## Ba4LaS5 (I4/m)
r2SCAN+rVV10 results
absorption cross section per particle volume (C_abs/V) for a small sphere immersed in water, 400 to 700 nm: 0.73 μm²/μm³
absorption cross section per particle volume (C_abs/V) for a small sphere immersed in water, 700 to 1350 nm: 16 μm²/μm³

## YCoBN (P4/nmm)
r2SCAN meta-GGA results
absorption cross section per particle volume (C_abs/V) for a small sphere immersed in water, 400 to 700 nm: 19 μm²/μm³
absorption cross section per particle volume (C_abs/V) for a small sphere immersed in water, 700 to 1350 nm: 6.4 μm²/μm³

## Ni8B2As (C2/m)
r2SCAN meta-GGA results
absorption cross section per particle volume (C_abs/V) for a small sphere immersed in water, 400 to 700 nm: 17 μm²/μm³
absorption cross section per particle volume (C_abs/V) for a small sphere immersed in water, 700 to 1350 nm: 4.4 μm²/μm³

## Mg3Cu8Ag (P3m1)
r2SCAN meta-GGA results
absorption cross section per particle volume (C_abs/V) for a small sphere immersed in water, 400 to 700 nm: 21 μm²/μm³
absorption cross section per particle volume (C_abs/V) for a small sphere immersed in water, 700 to 1350 nm: 1.6 μm²/μm³

## SrRh2SiAs (I4mm)
r2SCAN meta-GGA results
absorption cross section per particle volume (C_abs/V) for a small sphere immersed in water, 400 to 700 nm: 18 μm²/μm³
absorption cross section per particle volume (C_abs/V) for a small sphere immersed in water, 700 to 1350 nm: 6.2 μm²/μm³

## CaY5Se6 (C2/m)
r2SCAN meta-GGA results
absorption cross section per particle volume (C_abs/V) for a small sphere immersed in water, 400 to 700 nm: 47 μm²/μm³
absorption cross section per particle volume (C_abs/V) for a small sphere immersed in water, 700 to 1350 nm: 7.0 μm²/μm³

## CuGa4 (Cmmm)
r2SCAN meta-GGA results
absorption cross section per particle volume (C_abs/V) for a small sphere immersed in water, 400 to 700 nm: 6.6 μm²/μm³
absorption cross section per particle volume (C_abs/V) for a small sphere immersed in water, 700 to 1350 nm: 2.3 μm²/μm³

## Ba2IrPdGa6 (R-3m)
r2SCAN meta-GGA results
absorption cross section per particle volume (C_abs/V) for a small sphere immersed in water, 400 to 700 nm: 16 μm²/μm³
absorption cross section per particle volume (C_abs/V) for a small sphere immersed in water, 700 to 1350 nm: 5.2 μm²/μm³